Simulation summary

PBEsol on HSE06 geometries predicts that indium substituting for hafnium paired with nitrogen substituting for oxygen (In_Hf–N_O) in baddeleyite-type HfO2 (charge -1, spin 1/2, on the O site with 3 Hf at a mean 2.08 Å, about C1 symmetry, nucleus: O with 4 Hf at 2.14 to 2.26 Å, 2.99 Å from the atom with the most spin) (remark: this charge is never the stable one) has an isotropic ¹⁷O HFCC of -3.85 MHz, an anisotropic ¹⁷O hyperfine coupling constant b (A∥ = a + 2b) of -2.62 MHz and a Voronoi spin population of the atom of 0.017 electrons.